Calculated properties

formula, case, functional, remark, result
C atom at the coherent Rh/Ru interface with Rh(111) ∥ Ru(0001), "A = 0.75 nm² per solute, coincidence lattice of 1:1 surface meshes, azimuthal rotation 0°, Ru strained by -0.6% and -0.6%", DFT (r2SCAN), "not checked against measurements; an idealized interface, with no sites tried inside the Ru", impurity segregation energy at the preferred site with respect to an interstitial position in bulk Rh (negative = exothermic) -0.08 eV
B segregant at the O-terminated Rh(111)/SiO2(0001) coincidence interface (SiO2 as α-quartz), "area per solute 0.81 nm², supercell with 13:4 surface cells, rotation angle 13.9°, in-plane strains in SiO2 of -1.5% and -1.5%", RPBE, "not checked against measurements; an idealized interface, with no sites tried inside the SiO2", impurity segregation energy at the preferred site with respect to an interstitial position in bulk Rh (negative = exothermic) -1.91 eV
C at the coincidence interface of Rh(111) with N-terminated WC-type TaN(0001), "one solute atom per 1.00 nm², matched at 16:13 surface cells, rotated by 13.9°, TaN strained by 1.5% and 1.5%", RPBE, "not checked against measurements; an idealized interface, with no sites tried inside the TaN", impurity segregation energy at the preferred site with respect to an interstitial position in bulk Rh (negative = exothermic) -0.37 eV
Rh(111)/bcc Ta(110) CSL heterointerface containing O, "A = 0.75 nm² per solute, coincidence lattice of 6:5 surface meshes, azimuthal rotation 19.5°, Ta strained by -0.4% and -2.4%", RPBE, "not checked against measurements; an idealized interface, with no sites tried inside the Ta", impurity segregation energy at the preferred site with respect to an interstitial position in bulk Rh (negative = exothermic) -4.36 eV
B-doped Σ3 (112)[1-10] symmetric tilt grain boundary of fcc Rh, "interstitial site of lowest energy, 1 impurity atom per 0.71 nm²", DFT (r2SCAN), this method missed its lab check, "impurity segregation energy, bulk Rh interstitial site as zero (negative = exothermic segregation) -1.08 eV"
N at the Rh(111)/TiN(001) coincidence interface, "area per solute 1.00 nm², supercell with 16:11 surface cells, rotation angle 4.3°, in-plane strains in TiN of 2.4% and -0.8%", RPBE, "not checked against measurements; an idealized interface, with no sites tried inside the TiN", impurity segregation energy at the preferred site with respect to an interstitial position in bulk Rh (negative = exothermic) -0.92 eV
H at the coincidence interface of Rh(111) with Ti(0001), "most stable interstitial site, one solute atom per 1.00 nm², matched at 16:13 surface cells, rotated by 13.9°, Ti strained by 1.6% and 1.6%", DFT (r2SCAN), "not checked against measurements; an idealized interface, with no sites tried inside the Ti", "impurity segregation energy, bulk Rh interstitial site as zero (negative = exothermic segregation) -1.03 eV"
O at the coincidence interface of Rh(111) with Si-terminated 3C-SiC(111), "substituting on the most compressed Rh site, one solute atom per 0.75 nm², matched at 4:3 surface cells, rotated by 30°, SiC strained by 0.7% and 0.7%", DFT (r2SCAN), "not checked against measurements; an idealized interface, with no sites tried inside the SiC", "impurity segregation energy, bulk Rh interstitial site as zero (negative = exothermic segregation) -0.07 eV"
"N at the Rh/β-Si3N4 coincidence phase boundary, (111) plane of Rh against (0001) plane of β-Si3N4", "area per solute 1.56 nm², supercell with 25:3 surface cells, rotation angle 30°, in-plane strains in Si3N4 of 2% and 2%", DFT-PBEsol, "not checked against measurements; an idealized interface, with no sites tried inside the Si3N4", impurity segregation energy at the preferred site with respect to an interstitial position in bulk Rh (negative = exothermic) -1.04 eV
B at the Rh(111)/N-terminated wurtzite AlN(000-1) coincidence interface, "most stable interstitial site, 0.75 nm² per solute atom, 4:3 coincidence of surface unit cells, 30° in-plane rotation, strain in AlN of -0.1% and -0.1%", DFT (r2SCAN), "not checked against measurements; an idealized interface, with no sites tried inside the AlN", "impurity segregation energy, bulk Rh interstitial site as zero (negative = exothermic segregation) -0.40 eV"